Computed values

cubic Nb (space group Im-3m), freestanding 0.7 nm thick membrane with (110) surface orientation, made, 3 atomic layers thick, top surface covered by an ordered fluorine overlayer at 6.4 atoms nm⁻² by r2SCAN (remark: this method missed its lab check on elements' work functions) → work function Φ averaged over both faces 4.44 eV
hexagonal Al3Ir (space group P6_3/mmc), freestanding 0.21 nm thick membrane with (11-20) surface orientation, made, number of atomic layers N = 1 by PBEsol on rescaled r2SCAN geometries (remark: this method missed its lab check on elements' work functions; partly reconstructed from the ideal cut) → work function Φ 4.77 eV
cubic ScAl (space group Pm-3m), freestanding 1.18 nm thick membrane with (100) surface orientation, made, 7 atomic planes thick, aluminum outermost on each side by r2SCAN (remark: this method missed its lab check on elements' work functions) → work function Φ 3.86 eV
MoO3 on Mo(111), 1.2 nm² of surface per periodic cell by rev-vdW-DF2 → work function at a coverage of 0.8 per nm² 4.69 eV, mean Bader partial charge summed over each adsorbate, at 0.8 adsorbates per square nanometer -1.41 e, work function at a coverage of 1.7 per nm² 5.12 eV, mean Bader partial charge summed over each adsorbate, at 1.7 adsorbates per square nanometer -1.66 e, work function at a coverage of 2.5 per nm² 5.50 eV, mean Bader partial charge summed over each adsorbate, at 2.5 adsorbates per square nanometer -1.56 e
Rh(111) slab, initially bare, with F surface coverage of 4.0 atoms per square nanometre, simulation cell with a 0.75 nm² cross-section parallel to the surface by rev-vdW-DF2//r2SCAN+rVV10 (remark: r2SCAN+rVV10 missed its lab check on level shifts; r2SCAN+rVV10's magnetism here may be an artefact) → WF 6.01 eV, work function shift with respect to the unmodified surface 0.57 eV
cubic TaC (space group Fm-3m), unsupported nanowire of diameter 0.76 nm with its axis along [100], made, Ta9C9 per period, 18 atoms in total by RPBE on rescaled r2SCAN geometries (remark: this method missed its lab check on elements' work functions) → work function Φ 3.45 eV
trigonal Ni2Al3 (space group P-3m1), unsupported nanowire of diameter 0.66 nm with its axis along [2-1-10], made, Al6Ni4 per period, 10 atoms in total by r2SCAN (remark: this method missed its lab check on elements' work functions) → work function Φ 4.32 eV
CN adlayer on Al-terminated tetragonal D0₂₃ ZrAl3(110), 1.47 nm² of surface per periodic cell by rev-vdW-DF2 (remark: the surface itself rearranges; at best metastable in rev-vdW-DF2; lies above a mixture of thinner and denser layers in rev-vdW-DF2) → work function at a coverage of 5.4 per nm² 4.74 eV
Pd(100) slab, initially bare, with Cl surface coverage of 0.8 atoms per square nanometre, simulation cell with a 1.21 nm² cross-section parallel to the surface by r2SCAN+rVV10 (remark: its electronic state is in doubt; r2SCAN+rVV10's magnetism here may be an artefact; this method missed its lab check on level shifts) → WF 5.20 eV, work function shift with respect to the unmodified surface 0.07 eV
Ag(111) slab, initially bare, with O surface coverage of 27.8 atoms per square nanometre, simulation cell with a 0.86 nm² cross-section parallel to the surface by RPBE//r2SCAN+rVV10 (remark: a rebuilt layer, which a real surface needn't reach; r2SCAN+rVV10 missed its lab check on level shifts; the slab may be too thin) → WF 5.30 eV, work function shift with respect to the unmodified surface 1.04 eV
cubic AuAl2 (space group Fm-3m), unsupported nanowire of diameter 1.49 nm with its axis along [110], made, Al27Au14 per period, 41 atoms in total by PBEsol on rescaled r2SCAN geometries (remark: this method missed its lab check on elements' work functions; partly reconstructed from the ideal cut) → work function Φ 4.26 eV
cubic PtAl2 (space group Fm-3m), unsupported nanowire of diameter 1.46 nm with its axis along [110], made, Al27Pt14 per period, 41 atoms in total by RPBE on rescaled r2SCAN geometries (remark: this method missed its lab check on elements' work functions) → work function Φ 4.13 eV
an adlayer of HfCp on Si-terminated HfSi(210) (axes b < c < a), 2.14 nm² cell by rev-vdW-DF2 (remark: lies above a mixture of thinner and denser layers in rev-vdW-DF2) → work function at a coverage of 2.8 per nm² 3.31 eV, mean Bader partial charge summed over each adsorbate, at 2.8 adsorbates per square nanometer 0.30 e
initially bare ZrN(100) with 7.2 N per nm² removed and 2 O put in place of each, simulation cell with a 0.84 nm² cross-section parallel to the surface by rev-vdW-DF2//r2SCAN+rVV10 (remark: a rebuilt layer, which a real surface needn't reach) → WF 3.69 eV, work function shift with respect to the unmodified surface 0.96 eV
trigonal Pt2Al3 (space group P-3m1), freestanding 1.06 nm thick membrane with (01-12) surface orientation, made, number of atomic layers N = 15 by PBEsol on rescaled r2SCAN geometries (remark: this method missed its lab check on elements' work functions) → work function Φ 4.68 eV
tetragonal CuAl2 (space group I4/mcm), freestanding 3.11 nm thick membrane with (110) surface orientation, made, atomic layers: 29, termination: Al on both faces, as-cut spacing to next Al layer: 1.35 Å, adsorbate: ordered F on top face, coverage: 4.9 atoms/nm² by PBEsol on rescaled r2SCAN geometries (remark: this method missed its lab check on elements' work functions) → work function Φ averaged over both faces 4.33 eV
cubic HfN (space group Fm-3m), freestanding 0.45 nm thick membrane with (100) surface orientation, made, number of atomic layers N = 2 by PBEsol on rescaled r2SCAN geometries (remark: this method missed its lab check on elements' work functions) → work function Φ 2.88 eV
initially bare Si-Co-Si-trilayer-terminated CoSi2(111) after adsorption of 3.6 I per nm², simulation cell with a 1.10 nm² cross-section parallel to the surface by r2SCAN+rVV10 → WF 4.69 eV, work function shift with respect to the unmodified surface -0.64 eV
Co(0001) slab, initially bare, with H surface coverage of 6.3 atoms per square nanometre, simulation cell with a 0.63 nm² cross-section parallel to the surface by r2SCAN+rVV10 (remark: this method missed its lab check on level shifts) → WF 5.01 eV, work function shift with respect to the unmodified surface -0.07 eV
initially bare Ir(100), after adsorbing 6.8 S per nm², 1.18 nm² cell by RPBE//r2SCAN+rVV10 (remark: r2SCAN+rVV10 missed its lab check on level shifts) → WF 4.73 eV, work function shift with respect to the unmodified surface -0.67 eV
Au(111) slab, initially bare, with Cl surface coverage of 13.7 atoms per square nanometre, simulation cell with a 0.87 nm² cross-section parallel to the surface by RPBE//r2SCAN+rVV10 (remark: a rebuilt layer, which a real surface needn't reach; r2SCAN+rVV10 missed its lab check on level shifts) → WF 7.26 eV, work function shift with respect to the unmodified surface 2.27 eV
cubic RhAl (space group Pm-3m), freestanding 0.43 nm thick membrane with (111) surface orientation, made, 5 atomic planes thick, aluminum outermost on each side by RPBE on rescaled r2SCAN geometries (remark: this method missed its lab check on elements' work functions) → work function Φ 4.44 eV
orthorhombic Cu3Al (space group Pmmn), freestanding 1.16 nm thick membrane with (010) surface orientation, made, a shorter than b, 9 atomic layers, Al/Cu-terminated on both faces by PBEsol on rescaled r2SCAN geometries (remark: this method missed its lab check on elements' work functions) → work function Φ 4.31 eV
AlCl adlayer on the Al/Cu-terminated (001) surface of η2-CuAl (axis setting b < c < a), 1.23 nm² of surface per periodic cell by rev-vdW-DF2 → work function at a coverage of 0.8 per nm² 4.32 eV, work function at a coverage of 1.6 per nm² 4.83 eV, mean Bader partial charge summed over each adsorbate, at 1.6 adsorbates per square nanometer -0.04 e, work function at a coverage of 2.4 per nm² 4.83 eV, mean Bader partial charge summed over each adsorbate, at 2.4 adsorbates per square nanometer -0.07 e, work function at a coverage of 3.2 per nm² 5.30 eV
cubic PtAl (space group P2_13), freestanding 4.88 nm thick membrane with (100) surface orientation, made, 40 atomic layers, both surfaces Al/Pt-terminated and cleaved 0.92 Å above the next Al/Pt layer by RPBE on rescaled r2SCAN geometries (remark: this method missed its lab check on elements' work functions) → work function Φ 4.40 eV